First-principles data

Np2Na6O7N [Cmmm], two solute atoms near each other by r2SCAN => theoretical energy of the lowest unoccupied state relative to the highest occupied state 0.000 eV
Be2LiNaP2 [P-3m1], neutral Na vacancy defect, 54-atom simulation cell by HSE06 => theoretical energy of the lowest unoccupied state relative to the highest occupied state 0.000 eV
1T-titanium disulfide, Ir dopant on a Ti site, on 1 of 9 sublattice sites by vdW-DF3-opt2 => theoretical energy of the lowest unoccupied state relative to the highest occupied state 0.000 eV
Sn2GeSi5 [P3m1], Sb dopant on a Ge site (site 2 of 2), on 1 of 6 sublattice sites by HSE06 => theoretical energy of the lowest unoccupied state relative to the highest occupied state 0.000 eV
Sn3Ge12Si [Pm] by r2SCAN-L => theoretical energy of the lowest unoccupied state relative to the highest occupied state 0.000 eV
MoW3S3Te5 [P1], P dopant on a S site (site 3 of 3), on 1 of 6 sublattice sites by HSE06 => theoretical energy of the lowest unoccupied state relative to the highest occupied state 0.000 eV
Si8CGe7 [Pmm2] by LDA => theoretical energy of the lowest unoccupied state relative to the highest occupied state 0.000 eV
GeSi7 [Pmn21], neutral Si self-interstitial, 32-atom simulation cell by HSE06 => theoretical energy of the lowest unoccupied state relative to the highest occupied state 0.000 eV
Zn3Hg5Te8 [P1], Cd dopant on a Zn site (site 2 of 3), on 1 of 6 sublattice sites by PBEsol => theoretical energy of the lowest unoccupied state relative to the highest occupied state 0.000 eV
kesterite CZTSe [I-4], Cr dopant on a Sn site, x_Cr = 12.5% by r2SCAN+rVV10 => theoretical energy of the lowest unoccupied state relative to the highest occupied state 0.124 eV
ramsdellite titanium dioxide [Pnma], Y dopant on a Ti site, on 1 of 8 sublattice sites by optPBE-vdW => theoretical energy of the lowest unoccupied state relative to the highest occupied state 0.612 eV
La4Ti3O12 [R-3], Ag substituting for Ti (site 2 of 2), 1 in 6 by r2SCAN => theoretical energy of the lowest unoccupied state relative to the highest occupied state 0.653 eV